Computed values

At the ωB97X-D3(BJ) level, the reaction of SiI2(CH3)2 with HI to form SiI3CH3 and CH4 in the gas phase shows a Si-I distance (new bond in the first product) of 2.41 Å, a Si-I Mayer bond order (new bond in the first product) of 1.19, a Hirshfeld charge on the Si in the first product of 0.23 e, a H-C distance (new bond in the second product) of 1.10 Å and a H-C Mayer bond order (new bond in the second product) of 1.00.